compound & space group & case & experiment & method & remark & result \\
\hline
CaTlSCl & - & sheet & - & LDA & doubtful & ionization energy 7.2 eV \\
Y₂PdAl & Amm2 & - & - & WC & - & density of states within about 0.4 eV of the Fermi level 0.972 states/eV per atom \\
Ni3Sn & P63/mmc & - & - & PBEsol & doubtful: the average over energy may be far from the value at the Fermi level itself, and can even change the other way & density of states within about 0.4 eV of the Fermi level 0.810 states/eV per atom \\
HfZrSiGeSe₈ & I4̄ & m/n superlattice, m = 1, n = 1 & - & vdW-DF-C09 & doubtful: it includes the strain energy of another functional's geometry & energy of formation -0.7 eV/atom \\
YLuNb₂O₈ & P1̄ & m/n superlattice, m = 2, n = 2 & - & MACE-MPA-0+D3(BJ) (machine-learned potential) & - & volume 12 Å³/atom \\
W2CoNi & I4/mmm & - & - & HSE06 & - & net moment 0.3 μB/atom \\
LiBS₂ & I4̄2d & - & - & r2SCAN+D4 & - & hole mass (harmonic mean over directions) 0.492 m_e; median energy of the optical transitions 7.314 eV \\
ZrPdGa & P6₃/mmc & - & - & PET-OMAD-S (machine-learned potential) & - & energy of formation -0.8 eV/atom \\
SrCaPb & Pnma & - & - & PBEsol & - & energy of formation -0.6 eV/atom \\
NbRuO₄ & Pmn2₁ & m/n superlattice, m = 2, n = 2 & - & PBEsol & - & energy of formation -1.9 eV/atom \\
Co₄PdPtNi₆ & P3m1 & m/n superlattice, m = 1, n = 1 & - & PBEsol & - & volume 11 Å³/atom \\
La₄Au₃Ga & Pmm2 & - & - & PBEsol & - & density of states within about 0.4 eV of the Fermi level 0.989 states/eV per atom \\
VMoNi4 & Pmmn & 2 + 2 superlattice & - & r2SCAN & - & energy of formation -0.1 eV/atom \\
C15 TaV₂ & - & - & band gap 0 eV (C-15, a metal, no gap) & r2SCAN & - & calculated band gap 0.0 eV \\
RuInSn & P4/mbm & m/n superlattice, m = 1, n = 1 & - & SCAN & - & calculated band gap 0.0 eV \\
In4HgSeTeS & Pm & 2 + 2 superlattice & - & r2SCAN & - & density 6.988 g/cm³; mean distance to the nearest neighbour 2.860 Å; lattice constant a 7.393 Å; lattice constant b 4.113 Å; lattice constant c 14.24 Å; β of the conventional cell 99.46 ° \\